First-principles data

We ran DFT (LDA) on a (0 0 1)-oriented MnP-type GeNi surface (8.6 Å thick) (remark: doubtful) and found that its D(E) averaged from about 0.2 eV below to about 0.2 eV above E_F is 0.493 states/eV per atom.

When the (110) surface of CsCl-type SiRu (Pm-3m) (10.3 Å film) is calculated with DFT (PBE) (remark: doubtful: it includes the strain energy of another functional's geometry), the surface formation energy is 1.54 J/m².

When a 2D sheet of trigonal Ge₂Sc₂Se₅ (P3̄m1) (2-layer stack) is calculated with rev-vdW-DF2, the mean nearest-neighbour distance is 2.720 angstrom, the thickness between the outermost atoms is 28.69 angstrom and the average spacing between neighboring layers is 15.88 angstrom.

When hexagonal AuPt (P6̄m2) is calculated with optB86b-vdW, the D(E) averaged from about 0.4 eV below to about 0.4 eV above E_F is 0.583 states/eV per atom.

When monoclinic SSe₂TeZn₄ (Pm) is calculated with r2SCAN+D3(BJ), the G_Hill is 30.49 GPa, the VRH Young's modulus is 79.33 GPa, the highest phonon frequency at q = 0 for the cell used in the calculation is 299.0 cm⁻¹, the formation energy referenced to the Amm2 phases of Zn₄Se₃Te and Zn₄S₃Te is 3.303 meV/atom, the VRH Poisson's ratio is 0.301 and the longitudinal acoustic velocity (polycrystalline average) is 4.500 km/s.

When tetragonal GaN (I4̄m2) (biaxially strained by -2.4% in the (001) plane) is calculated with DFT (PBE), the computed widest band gap in the vicinity of the Fermi level is 1.943 eV and the computed energy gap between occupied and unoccupied states is 1.943 eV. Experiment gives unstrained GaN (hexagonal) a band gap of 3.4 eV (298 K, direct, approximate).

When hexagonal Ag₄In (P6̄m2) is calculated with DFT (PBEsol), the a-axis length is 2.987 angstrom and the unit-cell edge length c is 23.17 angstrom.

When epsilon-OTi is calculated with r2SCAN+SOC (remark: doubtful), the D(E) averaged from about 0.4 eV below to about 0.4 eV above E_F is 0.147 states/eV per atom.

When a (1 1 1)-oriented L12 LaPb₃ surface (Pm3̄m) (8.6 Å thick) is calculated with DFT (PBE), the E_vac − E_F is 3.66 eV.

We ran r2SCAN+rVV10 on a Co-for-Ir substitution (CoIr) in tetragonal Al₂IrRhRu₂Ti₂ (I4mm) (1-in-4 replacement) (remark: doubtful: it includes the strain energy of another functional's geometry) and found that its energy of substitution is 1.38 eV.

When the (0001) surface plane of low quartz (O₂Si) (9.1 Å thick) is calculated with DFT (PBEsol), the surface formation energy is 2.40 J/m². Experimentally, O2Si (quartz, P3121) has a mean surface energy of 0.78 J/m² (powder).

We ran DFT (PBE) on the (11-20) surface of MnVBi2 (P-3m1) (4.2 Å film) and found that its E_vac − E_F is 4.65 eV.

When a 2D sheet of rhombohedral SSeW (R3m) (2-layer stack) is calculated with r2SCAN+rVV10 (remark: doubtful), the electron affinity (EA) is 3.37 eV.

When a (0 1 0)-oriented monoclinic B₂FeNi surface (P2₁/m) (9.1 Å thick) is calculated with DFT (r2SCAN) (remark: doubtful), the D(E) averaged from about 0.2 eV below to about 0.2 eV above E_F is 0.382 states/eV per atom.

When a neutral Nb monovacancy (VNb) in hexagonal C₂NbW (P6̄m2) (32-atom cell, μ_i = μ_i(pure element)) is calculated with DFT (r2SCAN), the energy of formation is 3.91 eV.

We ran DFT (PBEsol) on rhombohedral BGaN₂ (R3m) and found that its volume is 8.6 Å3/atom.

We ran DFT (PBE) on the (010) surface of SnSiO4 (Cmmm) (13.0 Å film) and found that its ionization potential (IP) is 7.28 eV.

We ran DFT (PBE) on a (0 0 1)-oriented cubic NiSbSe surface (P2₁3) (12.1 Å thick) and found that its E_vac − E_F is 4.57 eV.

When orthorhombic Cd₂S₃Zn (Cmc2₁) is calculated with PET-OMat-S (machine-learned potential), the ΔH_f is -0.70 eV/atom.

We ran DFT (PBE) on a neutral B interstitial in TaNbN2 (P-6m2) (36-atom cell, from the pure elements) (remark: doubtful: it includes the strain energy of another functional's geometry) and found that its energy of formation is 5.41 eV.

We ran AM05 on A15 Cr₃Pt (Pm3̄n) and found that its D(E) averaged from about 0.4 eV below to about 0.4 eV above E_F is 1.333 states/eV per atom.

When the (010) surface of GeSi2N4 (P21/m) (7.4 Å film) is calculated with optB88-vdW, the electron affinity (EA) is 5.02 eV.

When the (0 0 1) surface plane of zincospiroffite (O₈Te₃Zn₂) (17.3 Å thick) is calculated with HSE06@PBE, the ionization potential (IP) is 7.03 eV.

When a neutral Si monovacancy (VSi) (site 1 of 5) in trigonal C₆Si₅Sn (P3m1) (48-atom cell, μ_i = μ_i(pure element)) is calculated with DFT (LDA) (remark: doubtful: it includes the strain energy of another functional's geometry), the energy of formation is 7.16 eV.